DFT results

Rb3KCu2As2 (space group Pm), on the lattice of Rb3KCu2P2
functional: GGA-PBEsol
electron effective mass: 0.39 m_0

orthorhombic ordered Ga0.2Al0.8As0.2Sb0.8 (space group Imm2), pressurized to 1 GPa
functional: r²SCAN
electron effective mass: 0.14 m_0